Simulation summary

Task: estimate the HSE result for an O vacancy with added H near the interface of orthorhombic Hf0.5Zr0.5O2(100) on amorphous SiO2 (5.7 Å into the amorphous SiO2 from interface 1) (remark: one site in one model; not checked against measurements).
Answer: binding energy (positive if bound) relative to interstitial H 2.8 Å into the amorphous SiO2 (Fermi level at the CBM of orthorhombic Hf0.5Zr0.5O2) -0.83 eV